First-principles data

| compound | system | method | remark | result |
|---|---|---|---|---|
| Si dangling bond backed by Si_2O, with added NH2, in the interface region of HfO2 on a Si(001) substrate | depth 0.6 Å in the Si, lower (001) face against HfO2, interface 2 | HSE06 | one site in one model; the site was built around H, so may be tight; a lower structure may be missing; the passivant also bonds to other atoms; its depth differs with its charge; not checked against measurements | E_pass with N2 and H2 molecules, EF at midgap of Si, negative means exothermic -2.71 eV; passivation reaction energy ΔEr (products minus reactants, NH3 source, 1/2 H2 by-product, EF at mid-gap of Si) -1.60 eV |
| O vacancy with added NH near the interface of SiO2 on Si(001) (model 2) | 1.4 angstroms inside the SiO2 (amorphous) from interface 1 | r2SCAN | one site in one model; not checked against measurements | E_pass with N2 and H2 molecules, EF at midgap of Si, negative means exothermic -2.37 eV; passivation energy using NH3, liberating H2, negative when exothermic, with EF at gap centre of Si -1.38 eV |
| a regular As-As bond with added NH near the interface of Al2O3 on As-terminated In0.5Ga0.5As(001) | 1.2 Å into the In0.5Ga0.5As from interface 1, the upper As-terminated (001) face of In0.5Ga0.5As against Al2O3 | r2SCAN | one site in one model; a lower structure may be missing; includes a wider rearrangement of the stack; not checked against measurements | ΔE_pass vs. N2 and H2 molecules, Fermi level at the In0.5Ga0.5As midgap (exothermic < 0) 0.00 eV; passivation reaction energy (negative if exothermic) from NH3, releasing H2 (Fermi level at mid-gap of In0.5Ga0.5As) 0.99 eV |